CuPt-ordered InGaAs2 (R3m), holes by r2SCAN + SOC (remark: The undoped crystal's own electrons and holes change the coefficient by 10 μV/K or more up to 10¹⁸ per cm³ at 300 K, up to 10¹⁹ at 600 K and up to 10¹⁹ at 900 K, and the second set's often at heavier doping and lower temperature too. Those values, of which some even have their sign reversed, hang on the gap, and on giving electrons and holes the same relaxation time. r2SCAN usually makes a gap too narrow. HSE06 gives these bands a gap of 0.38 eV) -> S (300 K, doping 1e+18 cm⁻³) 253 uV/K, S (300 K, doping 1e+19 cm⁻³) 193 uV/K, S (300 K, doping 1e+20 cm⁻³) 98 uV/K, S (300 K, doping 1e+21 cm⁻³) 38 uV/K